1. orthorhombic CrCTe (Pmn21): DFT (LDA) average DOS within approximately ±0.2 eV of the Fermi level 0.343 states/eV per atom, spin polarisation near the Fermi level 67.68 %, maximum atom-resolved spin moment 2.551 Bohr magnetons
2. rhombohedral Fe2CoMn (R3m), -1% biaxial strain in the (0001) plane: DFT (PBE) (remark: doubtful) average DOS within approximately ±0.2 eV of the Fermi level 1.453 states/eV per atom, mean carrier speed at the Fermi energy 2.486 10⁵ m/s, spin polarisation near the Fermi level -5.38 %, maximum atom-resolved spin moment 2.080 Bohr magnetons, strain energy Es 2.873 meV per atom, direction-averaged in-plane stress σip (positive for tension) -3.980 GPa
3. orthorhombic ordered Zr0.5Ti0.5Ge (Amm2), -2% biaxial strain in the (001) plane: RPBE average DOS within approximately ±0.2 eV of the Fermi level 0.365 states/eV per atom
4. tetragonal LaCuAl3 (I4mm): AM05 average DOS within approximately ±0.2 eV of the Fermi level 0.274 states/eV per atom
5. trigonal VSnS3Se (P3m1): PBE+D3(BJ) average DOS within approximately ±0.2 eV of the Fermi level 0.438 states/eV per atom, spin polarisation near the Fermi level 71.35 %, maximum atom-resolved spin moment 1.193 Bohr magnetons
6. HfNbO4 (P-4m2), at 6 GPa: revTPSS average DOS within approximately ±0.2 eV of the Fermi level 0.663 states/eV per atom
7. Mo2ReS3Se3, freestanding sheet, +0.75% biaxial strain in its plane: DFT (r2SCAN) (remark: doubtful: the average over energy may be far from the value at the Fermi level itself, and can even change the other way) average DOS within approximately ±0.2 eV of the Fermi level 0.397 states/eV per atom
8. Co2ZrSi2 (I4/mmm): DFT (r2SCAN) average DOS within approximately ±0.2 eV of the Fermi level 0.432 states/eV per atom
9. orthorhombic CaTiAsI (Pmm2): DFT (PBE) average DOS within approximately ±0.2 eV of the Fermi level 0.460 states/eV per atom, mean carrier speed at the Fermi energy 1.621 10⁵ m/s, spin polarisation near the Fermi level 94.21 %, maximum atom-resolved spin moment 1.345 Bohr magnetons
10. orthorhombic VNbSe4 (Cmmm): DFT (r2SCAN) average DOS within approximately ±0.2 eV of the Fermi level 0.516 states/eV per atom, spin polarisation near the Fermi level 55.94 %, maximum atom-resolved spin moment 1.535 Bohr magnetons
11. CrTe2, freestanding sheet, +1% uniaxial strain in its plane, at right angles to a shortest lattice vector: DFT (PBEsol) average DOS within approximately ±0.2 eV of the Fermi level 0.633 states/eV per atom, spin polarisation near the Fermi level 70.95 %, maximum atom-resolved spin moment 2.606 Bohr magnetons, σ2D (uniaxial, tensile positive) 0.325 N/m
12. B2 CoGa, +0.8% uniaxial strain along [111]: revPBE+SOC average DOS within approximately ±0.2 eV of the Fermi level 0.609 states/eV per atom, mean carrier speed at the Fermi energy 2.516 10⁵ m/s
13. NbSSe, freestanding sheet: RPBE+SOC average DOS within approximately ±0.2 eV of the Fermi level 0.926 states/eV per atom
14. orthorhombic NiGe (Pnma), +1% biaxial strain in the (001) plane: DFT (r2SCAN) average DOS within approximately ±0.2 eV of the Fermi level 0.269 states/eV per atom
15. TiCoNiSi6 (P3m1), +4.5% shear strain between [0001] and [11-20]: DFT (PBEsol) average DOS within approximately ±0.2 eV of the Fermi level 0.254 states/eV per atom, strain energy Es 9.317 meV per atom, σ_shear 4.793 GPa
16. orthorhombic Co3Ir (Pmm2): DFT (LDA) average DOS within approximately ±0.2 eV of the Fermi level 1.239 states/eV per atom, spin polarisation near the Fermi level -6.77 %, maximum atom-resolved spin moment 1.723 Bohr magnetons
17. PbHgSTe (Pmm2): DFT (PBEsol) average DOS within approximately ±0.2 eV of the Fermi level 0.092 states/eV per atom
18. tetragonal V2RuFe (P4/mmm), +0.8% biaxial strain in the (100) plane: DFT (PBEsol) average DOS within approximately ±0.2 eV of the Fermi level 1.220 states/eV per atom, spin polarisation near the Fermi level 44.54 %, maximum atom-resolved spin moment 1.305 Bohr magnetons, strain energy Es 1.418 meV per atom, direction-averaged in-plane stress σip (positive for tension) 2.687 GPa
19. tetragonal CaBi2Pb (P4/mmm), +0.5% uniaxial strain along [100]: DFT (r2SCAN) average DOS within approximately ±0.2 eV of the Fermi level 0.522 states/eV per atom, mean carrier speed at the Fermi energy 7.357 10⁵ m/s, strain energy Es 0.052 meV per atom, uniaxial stress (tension positive) 0.108 GPa
20. tetragonal RuIrSi4 (P4/mmm), +2% biaxial strain in the (110) plane: DFT (r2SCAN) average DOS within approximately ±0.2 eV of the Fermi level 0.533 states/eV per atom
21. Ru3Ge (Pm-3m): BLYP average DOS within approximately ±0.2 eV of the Fermi level 1.712 states/eV per atom, mean carrier speed at the Fermi energy 2.505 10⁵ m/s, spin polarisation near the Fermi level -3.88 %
22. orthorhombic ordered Hf0.75Zr0.25N (Imm2), +1% uniaxial strain along [010]: DFT (r2SCAN) average DOS within approximately ±0.2 eV of the Fermi level 0.244 states/eV per atom, strain energy Es 1.859 meV per atom, uniaxial stress (tension positive) 5.220 GPa
23. MnP-type PdSi, +1.5% biaxial strain in the (001) plane: DFT (PBE) average DOS within approximately ±0.2 eV of the Fermi level 0.246 states/eV per atom, strain energy Es 4.329 meV per atom, direction-averaged in-plane stress σip (positive for tension) 2.976 GPa
24. orthorhombic IrAgCu2 (Pmm2): DFT (PBEsol) average DOS within approximately ±0.2 eV of the Fermi level 0.761 states/eV per atom, mean carrier speed at the Fermi energy 3.681 10⁵ m/s
25. hexagonal MoReSe4 (P-6m2), at 4.5 GPa: PBE+D3(BJ) average DOS within approximately ±0.2 eV of the Fermi level 0.469 states/eV per atom
26. orthorhombic CoCu (Pmm2): DFT (PBE) average DOS within approximately ±0.2 eV of the Fermi level 1.066 states/eV per atom, spin polarisation near the Fermi level -68.77 %, maximum atom-resolved spin moment 1.567 Bohr magnetons
27. orthorhombic RuNi (Cmmm): optB88-vdW average DOS within approximately ±0.2 eV of the Fermi level 1.831 states/eV per atom, mean carrier speed at the Fermi energy 2.797 10⁵ m/s, maximum atom-resolved spin moment 0.002 Bohr magnetons
28. gamma'-MoC (P63/mmc), on the lattice of MoN: DFT (PBEsol) average DOS within approximately ±0.2 eV of the Fermi level 0.325 states/eV per atom
29. hexagonal Mn6AlBSb (P-6), spins ferromagnetic: DFT (PBE) average DOS within approximately ±0.2 eV of the Fermi level 0.986 states/eV per atom, spin polarisation near the Fermi level 32.68 %, maximum atom-resolved spin moment 2.518 Bohr magnetons
30. monoclinic PtNi3Si4 (Pm), +3% uniaxial strain along [010], other dimensions held: DFT (PBE) average DOS within approximately ±0.2 eV of the Fermi level 0.301 states/eV per atom, strain energy Es 8.223 meV per atom, uniaxial stress (tension positive) 6.572 GPa
31. monoclinic Pt2CoNiSi4 (Pm): AM05 average DOS within approximately ±0.2 eV of the Fermi level 0.286 states/eV per atom
32. MoCo2 (Fd-3m), +2.4% biaxial strain in the (001) plane, other dimensions held: DFT (PBEsol) average DOS within approximately ±0.2 eV of the Fermi level 1.597 states/eV per atom, spin polarisation near the Fermi level -34.15 %, maximum atom-resolved spin moment 0.842 Bohr magnetons, direction-averaged in-plane stress σip (positive for tension) 12.75 GPa